First-principles data

We ran r2SCAN+rVV10 on Si(111), each top Si atom capped by one Cl, after adsorption of 10.4 Cl nm⁻² (1.15 nm² supercell) (remark: a rebuilt layer, which a real surface needn't reach; from a provisional projection) and found that its baseline mean ICOHP per surviving Si–Si back bond, prior to modification, surface Si that goes on to bond 1 added Cl is -5.52 eV and its mean ICOHP per intact Si–Si back bond in the modified surface, surface Si carrying 1 added Cl is -5.55 eV.
When Na in an interstitial position (Na(i)) in Pb2ZrTiO6 (space group R3m, #160) (growth conditions chosen to minimise the dopant's formation energy, Na chemical potential -1.66 eV referenced to the element) is calculated with r2SCAN with HSE06 band edges (remark: a lower state may be missing; not checked against measurements), the E_f(q = +1, E_F = E_VBM) is 0.07 eV and the defect formation energy with E_F halfway between the VBM and CBM is 2.01 eV.
We ran r2SCAN+rVV10 on La-doped wurtzite Al0.75Sc0.25N with La on 8.33% of cation sites ((0001)-oriented film at +1% biaxial strain, single Al32Sc12La4N48 special quasirandom structure) and found that its ECN of N is 3.6 and its average bond length of N is 1.960 angstrom.
We ran r2SCAN+rVV10//rev-vdW-DF2 on the surface reaction H2* + F* → HF* + H* on the Ir(111) surface (remark: the same calculation in rev-vdW-DF2 missed its lab check; a stray imaginary mode, so a lower structure may lie near; no saddle was found on the path; the top lies below the separated reactants or products) and found that its activation energy along the proposed path, from separately adsorbed reactants is -0.01 eV.
We ran PBE0-D3(BJ)//ωB97X-D3(BJ) on the gas-phase dissociative ionization e⁻ + GeMe3(OtBu) → GeMe3 + OtBu⁺ (rearranged) + 2 e⁻ (remark: not checked against measurements) and found that its 0 K thermochemical limit for the reaction is 9.73 eV.
We ran r²SCAN on SiGe (F-43m) with 6.25% of the Ge atoms replaced by In (1.5×10²¹ cm⁻³) (ordered alloy, periodic dopants in charge state q = 0, undoped lattice parameters from r2SCAN, w/o SOC) (remark: not checked against measurements) and found that its carrier group velocity at the Fermi surface divided by that of the pristine host band, corrected for the array's zone folding is 0.98, its unfolded-band spectral weight at k_F is 70 %, its In character of the band at the Fermi surface is 11 % and its fraction of the band on the replaced host atom prior to doping, at the Fermi surface is 3.7 %.
When C2H5 dissociation into CH3 and CH2 on the Ni-terminated (100) surface of δ-Ni2Si (lattice axes b < a < c) is calculated with harmonic transition-state theory on RPBE//rev-vdW-DF2, the log10 of the rate constant of the forward reaction in s⁻¹ at 200 °C is 3.0, the log10 of the rate constant of the forward reaction in s⁻¹ at 300 °C is 4.8, the log10 of the rate constant of the forward reaction in s⁻¹ at 400 °C is 6.1 and the log10(k_rev/s⁻¹) at 300 °C, per site at unit coverages is 8.4.
When CF3C2H4SH adsorbed on methylated a-SiO2 representing SiOCH, with surface densities of 2.8 nm⁻² for Si-CH3 and 1.4 nm⁻² for OH (surface cell area 1.45 nm²) is calculated with transition-state theory on ωB97M-V//r2SCAN+rVV10 (remark: not checked against measurements; one patch of a glass that a learned potential made; the slab may have a lower form), the Arrhenius activation energy for molecular desorption (250 °C) is 0.63 eV, the log10(k_des/s⁻¹) for molecular desorption at 150 °C is 9.8, the log10(k_des/s⁻¹) for molecular desorption at 250 °C is 11.3, the log10(k_des/s⁻¹) for molecular desorption at 350 °C is 12.2 and the log10(k_des/s⁻¹) for molecular desorption at 450 °C is 12.9.
When an O atom (bonded to 3 Ga at 1.83 to 2.14 Å) in a-InGaO (In:Ga = 1:5) (pristine structure from quench run 2) is calculated with r²SCAN (remark: such values missed their lab check; a learned potential made the glass), the electric quadrupole coupling constant C_Q of the O-17 nucleus is 4.85 MHz and the electric field gradient asymmetry parameter is 0.67.
When the gas-phase reaction e + Sb(SH) → SH⁺ + Sb + 2e is calculated with PBE0-D3(BJ)//ωB97X-D3(BJ) (remark: not checked against measurements), the 0 K thermochemical limit for the reaction is 12.80 eV.
When tetrakis(dimethylamido)hafnium adsorbed on a full inhibitor layer of N,N-dimethylaniline (bound by PhNMe2 → C8H10N* + ½ H2; 2.0 per nm²), less one molecule per cell, on bare W(110) (1.48 nm² cell, gas at 10 Pa) is calculated with transition-state theory on rev-vdW-DF2//r2SCAN+rVV10 (remark: not checked against measurements; with estimated vibrations), the lg θ_eq for molecular adsorption at 250 °C, with no reactions considered is -11.2.
When adsorbed H2S on clean GaN(10-10) (coverage 1.01 per nm², reacted: split into SH (on Ga) and H (on N), 1 S-H bond opened) is calculated with rev-vdW-DF2//r2SCAN+rVV10 (remark: not checked against measurements), the E_ads for reactive adsorption from the gas phase (negative if exothermic) is -2.54 eV.
We ran r2SCAN+rVV10//rev-vdW-DF2 on F adatom overlayer on Rh(211) (supercell area of 1.07 nm²) (remark: the surface itself rearranges; the energy of spin polarization is rev-vdW-DF2's; may be far too high, as forms that rebuild the surface were set aside; the slab's lower magnetic state isn't used) and found that its integral formation energy per adsorbate at 22.5 nm⁻², referred to gaseous F2 is -2.21 eV.
We ran HSE06 on r2SCAN geometries on an O atom (bonded to 1 In and 2 Ga; to 2 In and 2 Ga without the defect; 1.96 Å from the defect) at interstitial H (charge -1; as a hydroxyl; nearest metals Zn at 2.5 Å, Ga at 2.5 Å, In at 2.7 Å, In at 2.8 Å and Ga at 3.0 Å) in amorphous InGaZnO_x (In/Ga/Zn molar ratio 3/2/1) (remark: such values missed their lab check; a learned potential made the glass; metals trap two of the electrons, and in HSE06 such forms are almost never as stable as charge +1; the sign means little, as η is near 1) and found that its electric quadrupole coupling constant C_Q of the O-17 nucleus is -2.86 MHz.
We ran r2SCAN+rVV10 on one Pb atom on an ideal, vacancy-free InSe ML membrane (freestanding) (saddle-point geometry for through-sheet diffusion) and found that its distance of the atom from the monolayer mid-plane is 0.45 angstrom, its q_Bader(Pb) is 0.31 e, its Hirshfeld spin moment of Pb is 0.00 μB, its spin moment of the whole cell (N↑ − N↓) is 0 μB, its d_min(Pb–In) is 2.73 angstrom and its d_min(Pb–Se) is 2.78 angstrom.
We ran HSE on a defect pair of H in an interstitial position and a N dopant on an As site (H(i)–N(As)) in GaAs (global-minimum configuration found for each charge state) and found that its lowest principal elastic dipole moment at charge 0 (positive sign: defect expands the lattice) is -9.7 eV, its intermediate principal elastic dipole component, charge 0 (sign convention: positive = expansive) is -9.7 eV and its largest principal value of the elastic dipole tensor in charge state 0 (positive for lattice expansion) is 4.1 eV.